DFT results

LaPtI (P213), wavelength: 530, thickness: 600, diameter: 10, bias: 0.5, gap: HSE06, bands: semilocal / a photodiode's simulation (drift-diffusion, with HSE06's gap and AMSET on r2SCAN's bands) / QE at 530 nm: 0.00 % / efficiency-bandwidth product: 0.00 GHz